DFT results

Q: What does DFT-r2SCAN give for Hf2Zr7Rh2 (C2/m)?
A: The calculated band-gap energy is 0.0 eV.

Task: estimate the DFT-r2SCAN result for GaPOS3 (P1).
Answer: C24 0.2 GPa, C25 -0.4 GPa, C26 -2.7 GPa, C34 -5.7 GPa, C35 -4.5 GPa and C36 2.6 GPa